Calculated properties

Within LAK on r2SCAN geometries, an O atom (bonded to 1 In and 2 Ga; 3.79 Å from the defect) at interstitial H (charge -1; as a hydroxyl; nearest metals Ga at 2.5 Å, In at 2.7 Å, Ga at 2.8 Å, In at 3.1 Å and Ga at 3.3 Å) in In-Ga-O in the amorphous phase (In:Ga at. ratio 1:1) (remark: such values missed their lab check; a learned potential made the glass; it may ionize in a larger cell; metals trap two of the electrons, and in HSE06 such forms are almost never as stable as charge +1; includes a lasting rearrangement of the glass) is found to have a C_Q (e²qQ/h) of ¹⁷O of 3.94 MHz.

The recoil ejection of O from the surface of initially bare TiN(100), then modified (N replaced by 2 O: 5.6 per nm²) (kick along the outward normal to the O atom, which has 2 O-Ti bonds to the surface and lies 0.02 Å below the highest atom, 0.71 nm² cell at 0 K) was studied in r2SCAN molecular dynamics (remark: not checked against measurements), where its threshold recoil energy equals 11.6 eV and its minimum recoil energy for ejection over the removal energy at frozen geometry equals 1.40.

a reaction intermediate of RhCl(PF3)2 + SiH2Cl2 → RhH(PF3)2 + SiHCl3 (ligand exchange, gas phase) (singlet spin state, its reacting bonds limited to the old rhodium–chlorine and the new rhodium–hydrogen) was studied in ωB97M-V//ωB97X-D3(BJ) (remark: not checked against measurements), where its enthalpy minus the summed enthalpies of the isolated reactants, all at 298 K equals -93.6 kJ/mol.

Within rev-vdW-DF2//r2SCAN+rVV10, RuCpEt(CO)2 adsorbed on amorphous Al2O3 with 7.2 OH per nm² (adsorbed as the whole molecule, 0.90 per square nanometre) (remark: not checked against measurements; one small patch, and a learned potential made the glass; the surface is metastable, as it has a lower form) is found to have a ΔE<sub>ads</sub> (negative means binding) of -0.88 eV.

An ordered monolayer of the amine C4H11N (R-NH2 → RNH2*, R = butyl) on bare Ru(0001) surface (Γ = 5.29 molecules nm⁻², 1/cell) was studied in optB88-vdW on rev-vdW-DF2 geometries (remark: this kind of calculation missed its lab check; such changes were mostly too negative; noisy by about 0.05 eV), where its work function change upon coating equals -3.16 eV.

wurtzite AlN with Er on 16.7% of the cation sites (stress-free, one quasi-random Al40Er8N48 cell, uniform polarization reversal through the layered hexagonal structure) was studied in PBEsol (remark: not checked against measurements), where its activation barrier for ferroelectric switching equals 186.7 meV per formula unit, its E<sub>reversed</sub> − E<sub>initial</sub> (dopants fixed in place) equals 3.8 meV per formula unit and its spontaneous polarization P<sub>s</sub> (half the switched charge along c) equals 119.8 μC/cm2.

adsorbed OH on Rh(111) with preadsorbed CH<sub>3</sub>C at 6.0 per nm² (cell cross-section 1.01 nm^2) was studied in rev-vdW-DF2, where its net atoms-in-molecules (AIM) charge of the adsorbate equals -0.46 e, its adsorption-induced work function change equals -0.01 eV and its largest harmonic frequency of the adsorbed species equals 3535 cm-1.

an Mo atom dissolved interstitially in amorphous TaN (initial guess: largest voids, structure relaxed, mean across sites) was studied in r2SCAN (remark: a learned potential made the glass), where its Bader charge of Mo at the saddle point of the lowest-barrier hop equals 0.67 e, its Bader atomic volume of Mo at the saddle point of the lowest-barrier jump equals 15.1 Å³, its local magnetic moment of Mo at the transition state of the lowest-barrier jump equals 0.1 μB and its NN distance of Mo (saddle point, lowest-barrier hop) equals 2.05 angstrom.

Within RPBE//r2SCAN+rVV10, the reaction Cl(g) → Cl(surface) on Cl-adsorbed Cu(111) (θ = 4.6 Cl/nm², initially adsorbate-free surface) (0.66 nm^2 surface supercell) (remark: r2SCAN+rVV10 missed its lab check) is found to have a mean energy of reaction for building up this coverage from zero of -2.78 eV.

The (P<sub>Si</sub> + V<sub>O</sub>) complex in α-quartz SiO<sub>2</sub> (charge -1, atom: O with 1 Si at 1.63 Å and 1 P at 1.67 Å, 1.5 Å from the defect) was studied in r2SCAN ΔSCF (remark: such values missed their lab check), where its O 1s core-level binding energy shift from the defect-free crystal equals -1.29 eV, its initial-state term of ΔE<sub>B</sub>(O 1s) (defective minus perfect crystal) equals -0.66 eV and its final-state contribution to the O 1s core-level shift relative to the perfect crystal equals -0.63 eV.

Within LAK on r2SCAN geometries, a Ga atom (neighbours O at 1.82, 1.83, 1.86 and 1.92 Å; nearest metal In at 2.97 Å; 4.2 Å from the defect) at an O vacancy (charge +1; the missing O was bonded to 1 In, 1 Ga and 1 Zn; nearest metals In at 1.7 Å, Zn at 1.9 Å, Ga at 2.7 Å, Zn at 2.9 Å and Zn at 3.6 Å) in low-density amorphous InGaZnO<sub>4</sub> (4.75 g/cm³) (remark: not checked against measurements; a learned potential made the glass; the isotropic part lacks core polarization; this form is never the stable one in HSE06) is found to have a Ga-69 isotropic HFCC of 80.1 MHz, a principal value of A(⁶⁹Ga) with the smallest magnitude of 76.3 MHz, a gallium-69 principal hyperfine parameter A of intermediate magnitude of 76.7 MHz and a gallium-69 principal hyperfine parameter A of largest magnitude of 87.3 MHz.

the insertion reaction Ga(CH<sub>3</sub>)<sub>3</sub> + SiF<sub>2</sub> → Ga(SiF<sub>2</sub>CH<sub>3</sub>)(CH<sub>3</sub>)<sub>2</sub> in the gas phase was studied in ωB97X-D3(BJ), where its Hirshfeld atomic charge q(Ga) in the product equals 0.43 e and its Hirshfeld atomic charge q(Si) in the product equals 0.36 e.

Within r2SCAN+rVV10, a neutral O atom on N's site in clean GaN(000-1)-(2×2) surface with Ga adatoms (periodic surface cell, 1.05 nm²) (remark: the polar slab has an unscreened field; the reference has a trapped carrier, so it depends on that one's depth) is found to have a Bader charge of the O atom (in the top atomic layer (a threefold site)) of -1.33 e and a Bader charge of the O atom (in the fifth atomic layer) of -1.35 e.

The etch step (*N)2(*NH)Si(NH2) + HF(g) → (*N)(*NH)SiF(NH2) + *NH (HF breaking the Si-N back bond (to *N)) on β-Si<sub>3</sub>N<sub>4</sub>(0001) with a NH<sub>2</sub> coverage of 6.0 nm⁻² and a NH coverage of 6.0 nm⁻² (1.50 nm^2 surface supercell) was studied in RPBE//r2SCAN+rVV10 (remark: not checked against measurements), where its adsorption energy of the reactant in the initial state, negative when bound equals -0.50 eV.

the gas-phase reaction SiEt2 → SiEt + Et was studied in PBE0-D3(BJ), where its Si-C bond length to the leaving ligand in the reactant equals 1.899 angstrom, its total Wiberg-Mayer bond order to the leaving ligand equals 0.96, its inverse compliance constant of the breaking bond equals 236 N/m, its Q<sub>Bader</sub>(L), L = leaving ligand, reactant geometry equals -0.71 e and its vertical electronic dissociation energy (unrelaxed fragments) equals 331 kJ/mol.

Within HSE06, Sr<sub>3</sub>Au<sub>2</sub> [R-3] (r2SCAN-optimized geometry) is found to have a ρ₀λ product along a (constant mean free path approximation) of 40.0 ×10⁻¹⁶ Ω m², a (ρ₀λ)_c, constant mean free path of 25.5 ×10⁻¹⁶ Ω m² and a resistivity-mean free path product ρλ in the constant-λ approximation (from the orientationally averaged conductivity) of 33.6 ×10⁻¹⁶ Ω m².

Within r2SCAN+rVV10, a free-standing Hf<sub>0.5</sub>Zr<sub>0.5</sub>O<sub>2</sub> slab (parent phase: tetragonal P42/nmc, orientation: (112), cation layers: 8) (indexed on a 3.6 × 3.6 × 5.2 Å cell, Hf and Zr in alternate planes, with 1 × (3 O replaced by 2 N) on each face per 37 Å² cell) (remark: not checked against measurements; it may have no barrier to the lower form; only metastable) is found to have a ⟨d<sub>bond</sub>⟩ in cation layer 1 from the higher-E<sub>vac</sub> face of 2.065 angstrom, a ⟨d<sub>bond</sub>⟩ in cation layer 2 from the higher-E<sub>vac</sub> face of 2.155 angstrom, a ⟨d<sub>bond</sub>⟩ in cation layer 3 from the higher-E<sub>vac</sub> face of 2.163 angstrom, a ⟨d<sub>bond</sub>⟩ in cation layer 4 from the higher-E<sub>vac</sub> face of 2.127 angstrom, a ⟨d<sub>bond</sub>⟩ in cation layer 5 from the higher-E<sub>vac</sub> face of 2.126 angstrom and a ⟨d<sub>bond</sub>⟩ in cation layer 6 from the higher-E<sub>vac</sub> face of 2.173 angstrom.

Within HSE06, the Pt<sub>Zn</sub> defect in ZnO (charge +1, spin 1/2, about Cs symmetry, nucleus: Zn with 4 O at 1.96 to 2.01 Å, 3.05 Å from the atom with the most spin, mean of 2 alike) (remark: the isotropic part lacks core polarization) is found to have an isotropic hyperfine coupling constant of ⁶⁷Zn of -7.34 MHz and a ⁶⁷Zn dipolar hyperfine coupling T (A∥ = a<sub>iso</sub> + 2T) of -0.68 MHz.

Within r2SCAN+rVV10, P21/c ZrO<sub>2</sub> co-doped with 3.12% Al and 3.12% Y on the cation sublattice, charge-compensated by vacancies on 1.56% of O sites (fully relaxed, single Zr<sub>30</sub>AlYO<sub>63</sub> SQS) is found to have an average transverse effective charge Z*<sub>T</sub> of Al of 3.35 e, an average transverse effective charge Z*<sub>T</sub> of Zr of 5.26 e, an average transverse effective charge Z*<sub>T</sub> of Y of 3.96 e and an average transverse effective charge Z*<sub>T</sub> of O of -2.62 e.

the gas-phase dissociative ionization e⁻ + GaMe(NEt2) → GaMe + NEt2⁺ (rearranged) + 2 e⁻ was studied in r2SCAN-D4//ωB97X-D3(BJ) (remark: not checked against measurements), where its thermochemical threshold at 0 K equals 6.80 eV.

Within B2GP-PLYP-D3(BJ)//ωB97X-D3(BJ), the gas-phase ion-pair process e⁻ + Ir(OAc)<sub>3</sub> → Ir(OAc)<sub>2</sub>⁺ + OAc⁻ + e⁻ (remark: not checked against measurements) is found to have a thermochemical threshold at 0 K of 8.20 eV.

A vacancy of Ga in zinc-blende GaP [F-43m] (charge 0, spin 3/2, about Td symmetry, nucleus: Ga with 4 P at 2.36 to 2.37 Å, 5.98 Å from the atom with the most spin, mean of 12 alike) was studied in HSE06 (remark: the isotropic part lacks core polarization), where its Fermi contact term for ⁶⁹Ga equals 1.89 MHz and its ⁶⁹Ga anisotropic hyperfine parameter b (A∥ = a + 2b) equals 0.69 MHz.

wurtzite GaN with Ca on 8.33% of the cation sites and Zr on 8.33% of the cation sites ((0001) film at -2% biaxial strain, one quasi-random Ga40Ca4Zr4N48 cell) was studied in r2SCAN+rVV10 (remark: not checked against measurements), where its a lattice parameter equals 3.201 angstrom and its cell length c equals 5.304 angstrom.

wurtzite ZnO with Se on 8.33% of the anion sites (stress-free, Zn48O44Se4 cell) was studied in LDA (remark: the same calculation in r2SCAN+rVV10 missed its lab check), where its ion-clamped dielectric constant perpendicular to c equals 5.41 and its out-of-plane optical dielectric constant (parallel to c) equals 5.65.

Within r2SCAN, W [Im-3m] (under a constant hydrostatic pressure of 4 GPa, in tension along [111], other stresses relaxed, stress and strain counted from the hydrostatic state) is found to have a transverse strain ε_[1-10] under an applied tensile strain of 30% of -7.1 %.

Within PBEsol on HSE06 geometries, the mean line of the regular Zn atoms inside the amorphous InGaZnO4 in a stack of atomistic model 2 of the all-amorphous SiO<sub>2</sub>-on-InGaZnO<sub>4</sub> stack (remark: one small model of the interface) is found to have a 1σ site-to-site variation in initial-state ΔBE(Zn 2p) of 0.25 eV.

A Ga atom (bonded to 4 O; 3.36 Å from the defect) at interstitial H (charge -1; as H on metal; nearest metals Zn at 1.7 Å, Zn at 1.8 Å, Zn at 2.6 Å, Zn at 3.3 Å and Zn at 3.3 Å) in Ga-Zn-O in the amorphous phase (Ga:Zn at. ratio 1:5) was studied in r2SCAN (remark: not checked against measurements; a learned potential made the glass; usually not the lowest form at this charge; without the cell's charged background, about 0.2 eV higher per unit of positive charge; with the core hole its sign may differ), where its initial-state Ga 1s binding energy relative to the average for gallium in the defect-free film equals 0.00 eV and its Ga 1s BE shift (initial state only, same atom, defective minus pristine) equals 0.02 eV.

Within r2SCAN+rVV10, Ce-substituted Pca2₁ Hf<sub>0.5</sub>Zr<sub>0.5</sub>O<sub>2</sub>, 3.12% of cation sites (cell relaxed to zero stress, single Zr<sub>16</sub>Hf<sub>15</sub>CeO<sub>64</sub> SQS, lowest-energy polarization inversion path found with no imposed uniformity, 32 f.u.) (remark: not checked against measurements; its saddle is one of uniform reversal) is found to have an activation barrier for ferroelectric switching of 54.1 meV per formula unit.

tetragonal (P42/nmc) ZrO2 with Ni on 9.38% of the cation sites and compensating vacancies on 4.69% of the O sites (stress-free, one quasi-random Zr29Ni3O61 cell) was studied in HSE06 (remark: the same calculation in r2SCAN+rVV10 missed its lab check; the tetragonal cell is distorted, and is tetragonal only on average), where its average clamped static dielectric constant equals 35.0, its lowest principal static dielectric constant at constant strain equals 25.6, its middle principal static relative permittivity at fixed strain equals 32.9 and its maximum principal value of the clamped static dielectric tensor (constant strain) equals 46.4.

P-doped Si<sub>3</sub>Ge (P-4m2) with 12.5% of the Ge sites substituted (1.5×10²¹ cm⁻³) (ordered alloy phase, periodic dopants in the neutral charge state, undoped r2SCAN lattice vectors, spin-orbit effects omitted) was studied in r2SCAN (remark: not checked against measurements; the sampled k-points may miss some valleys), where its electron Fermi energy referenced to the conduction band edge equals 0.536 eV.

Within RPBE + dilute-defect thermodynamics, the V<sub>Al</sub> defect in Al<sub>8</sub>Mo<sub>3</sub> [C2/m] (the 4i Al position, closest neighbor Al at 2.68 Å, β = 101°) (remark: not checked against measurements) is found to have a low-T effective defect formation energy, E<sub>f</sub>^eff, for the on-stoichiometry crystal of 2.10 eV.

a shorted capacitor of wurtzite GaN (0001) between N-ended MoN(0001) electrodes (8 cation planes thick, NiAs-type MoN strained to fit the film, abrupt single-domain model, at the interface that the polarization points toward) was studied in r2SCAN+rVV10 (remark: not checked against measurements; an electrode reconstructed), where its Ga(film)–N(electrode) contacts per unit interface area equals 11.4 per nm², its shortest distance from a film gallium atom to an electrode nitrogen atom equals 2.01 angstrom, its average length of interfacial contacts between Ga atoms of the film and N atoms of the electrode equals 2.01 angstrom, its Ga(film)–Mo(electrode) contacts per unit interface area equals 11.4 per nm², its shortest distance from a film gallium atom to an electrode molybdenum atom equals 3.25 angstrom and its average length of interfacial contacts between Ga atoms of the film and Mo atoms of the electrode equals 3.26 angstrom.